Q: What does binary-encounter-Bethe (BEB) theory on Hartree-Fock orbitals with an ωB97M-V threshold give for gaseous SrS (name: strontium monosulfide) (remark: not checked against measurements)?
A: The total electron-impact ionization cross section at 50 eV is 14.0 Å², the total electron-impact ionization cross section at 70 eV is 12.7 Å², the total electron-impact ionization cross section at 100 eV is 10.9 Å², the total electron-impact ionization cross section at 200 eV is 7.36 Å², the total electron-impact ionization cross section at 500 eV is 3.82 Å² and the total electron-impact ionization cross section at 1000 eV is 2.20 Å².

Task: estimate the binary-encounter-Bethe (BEB) theory on Hartree-Fock orbitals with an ωB97M-V threshold result for gaseous Hf(NH2)3 (name: triamidohafnium) (remark: not checked against measurements; Hartree-Fock's electronic state may differ from DFT's).
Answer: total electron-impact ionization cross section at 50 eV 12.3 Å², total electron-impact ionization cross section at 70 eV 12.8 Å², total electron-impact ionization cross section at 100 eV 12.4 Å², total electron-impact ionization cross section at 200 eV 9.86 Å², total electron-impact ionization cross section at 500 eV 5.81 Å² and total electron-impact ionization cross section at 1000 eV 3.52 Å²

Q: What does binary-encounter-Bethe (BEB) theory on Hartree-Fock orbitals with an ωB97M-V threshold give for gaseous V(NMe2) (name: (dimethylamido)vanadium) (remark: not checked against measurements; Hartree-Fock's electronic state may differ from DFT's)?
A: The total electron-impact ionization cross section at 50 eV is 11.8 Å², the total electron-impact ionization cross section at 70 eV is 12.2 Å², the total electron-impact ionization cross section at 100 eV is 11.8 Å², the total electron-impact ionization cross section at 200 eV is 9.40 Å², the total electron-impact ionization cross section at 500 eV is 5.59 Å² and the total electron-impact ionization cross section at 1000 eV is 3.41 Å².

Q: What does binary-encounter-Bethe (BEB) theory on Hartree-Fock orbitals with an ωB97M-V threshold give for gaseous Te(vinyl)2 (name: divinyltellurium) (remark: not checked against measurements)?
A: The total electron-impact ionization cross section at 50 eV is 14.5 Å², the total electron-impact ionization cross section at 70 eV is 14.8 Å², the total electron-impact ionization cross section at 100 eV is 13.9 Å², the total electron-impact ionization cross section at 200 eV is 10.6 Å², the total electron-impact ionization cross section at 500 eV is 6.03 Å² and the total electron-impact ionization cross section at 1000 eV is 3.61 Å².